Calculated properties

the gas-phase reaction Al(iPr-amd)Cl2 → Al(iPr-amd)Cl + Cl, iPr-amd: N,N'-diisopropylacetamidinate | ωB97M(2)//PBE0-D3(BJ) (remark: not checked against measurements) | Δ_rH(298 K) 522.3 kJ/mol
gas-phase reaction Zr(N(CH3)2)4 + SiH3OH → Zr(N(CH3)2)3(OSiH3) + HN(CH3)2, second reactant: a molecular model of a lone silanol, in its smallest model; surface modeled: silica | ωB97M-V//ωB97X-D3(BJ) (remark: not checked against measurements) | Δ_rH(298 K) -97.3 kJ/mol | ΔG_rxn (100 °C, 1 bar) -101.6 kJ/mol | ΔG_rxn (200 °C, 1 bar) -102.4 kJ/mol | ΔG_rxn (300 °C, 1 bar) -103.0 kJ/mol | ΔG_rxn (400 °C, 1 bar) -103.4 kJ/mol